| compound | space group | functional | result |
|---|---|---|---|
| Ac6UO12 | R-3 | r2SCAN | computed smallest direct band-gap energy E_g,dir 2.08 eV; bandgap calculated with spin–orbit coupling (SOC) 1.89 eV |
| Ti2Ru3Sb2 | R3m | HSE06 | computed smallest direct band-gap energy E_g,dir 1.42 eV; bandgap calculated with spin–orbit coupling (SOC) 1.10 eV; computed lowest direct energy gap with spin–orbit effects 1.40 eV |